Compound  Space group  Case  Functional  Result
CdZnSeTe  Pmn21, orthorhombic  Ga-on-Zn substitution, site fraction 1/8  r2SCAN+D3(BJ)-ATM  calculated largest energy gap near the Fermi level 0.625 eV; calculated occupied-unoccupied gap 0.000 eV
La2WO6  P21/c  Cl substituting for O (site 2 of 3), 8.33% Cl  HISS  calculated largest energy gap near the Fermi level 3.269 eV; calculated occupied-unoccupied gap 2.324 eV; M_tot per cell 1 μ_B